Computed values

rubidium barium lanthanum telluride RbBa2LaTe4 in P2/m / r2SCAN+rVV10 / average electron effective mass 0.48 m_e
O4PbSiTl2 in Pmn21 / r2SCAN+rVV10 / average electron effective mass 0.77 m_e
YBO3 in P-1 / r²SCAN / average electron effective mass 3.00 m_e
barium hafnium selenide BaHfSe3 in Cmcm / r2SCAN+rVV10 / average electron effective mass 0.28 m_e
B2CoO4 in C2/c / r2SCAN+U / average electron effective mass 29.00 m_e
F6HK3Zn2 in I4/mmm / r²SCAN / average electron effective mass 0.60 m_e
ClLuSe in Pmmn / r2SCAN+rVV10 / average electron effective mass 1.00 m_e
bismuth tin sulfide Bi2SnS4 in Pnma / r2SCAN+rVV10 / average electron effective mass 0.28 m_e
zinc nickel platinum oxide ZnNiPtO4 in Imma / r2SCAN+U / average electron effective mass 0.48 m_e
AsO2 in Pc / r2SCAN+rVV10 / average electron effective mass 1.40 m_e
AgGaO2 in R3m / r²SCAN / average electron effective mass 0.25 m_e
Ca3S4Sb2Te2 in R-3m / r2SCAN+rVV10 / average electron effective mass 0.29 m_e
thulium magnesium indium bromide TmMgInBr6 in P-31c / r2SCAN+rVV10 / average electron effective mass 0.99 m_e
lithium strontium thorium chloride Li2SrThCl8 in P2/m / r2SCAN+rVV10 / average electron effective mass 40.00 m_e
thallium lead neptunium selenide Tl3Pb2NpSe6 in C2/m / r2SCAN+rVV10 / average electron effective mass 1.70 m_e
NaAgC2 in P4/mmm / r²SCAN / average electron effective mass 0.37 m_e